rev-vdW-DF2 predicts that the reaction TaI5* → TaI4* + I* on Si-terminated TaSi2(10-12) precovered with 6.5 I per nm² (1.53 nm² cell) (remark: the surface itself rearranges; the search may have missed a lower arrangement of the layer; the barrier may be too low, as DFT didn't follow the whole path) has a Ta-I distance in the transition state (breaking bond) of 4.49 Å, a magnitude of the transition state's imaginary frequency (rigid slab) of 27 cm-1, a net Bader charge on the adsorbate in the transition state of -0.03 e and a zero-point correction to the forward barrier of -0.01 eV.